rev-vdW-DF2 gives Ni(CO)4 adsorbed on Ni/Si-terminated NiSi(111) precovered with 2.6 N(CH3)2 per nm² (1.16 nm² cell) a Ni-C bond length within the adsorbate of 1.81 Å and a C-O bond length within the adsorbate of 1.15 Å.